First-principles data

DFT-PBEsol gives Pt2PdNi3 (space group P3m1) a density of states within about 0.2 eV of the Fermi level of 1.578 states/eV per atom, a spin polarisation near the Fermi level of -64.60 %, a shear modulus (Hill average) of 95.01 GPa, a Young's modulus (Hill average) of 251.5 GPa, an elastic constant C11 of 399.5 GPa and an elastic constant C12 of 179.0 GPa. DFT-r2SCAN predicts that RhAu4 (101) (space group I4/m) (10.2 Å thick film) (remark: doubtful) has a density of states within about 0.2 eV of the Fermi level of 0.750 states/eV per atom. rMS-RPBEl gives TiTaMnIr (space group F-43m) a density of states within about 0.2 eV of the Fermi level of 0.845 states/eV per atom and a mean Fermi velocity of 3.115 10⁵ m/s. DFT-r2SCAN gives Cu3Si2 (10-11) (space group R-3m) (9.3 Å thick film) a density of states within about 0.2 eV of the Fermi level of 0.296 states/eV per atom.